Simulation summary

| Formula | Space group | Functional | Result |
|---|---|---|---|
| Be2Ge2P3As | C2, No. 5 | HSE06 | volume per atom 17.9 Å³ per atom |
| Pd8Sn3Pb | Pm, No. 6 | PBEsol | volume per atom 16.7 Å³ per atom |
| Hf2Co3Ni4 | C2/m, No. 12 | WC | calculated band gap 0.00 eV |
| C6H5IN2 | P-1, No. 2 | rVV10 | volume per atom 13.1 Å³ per atom |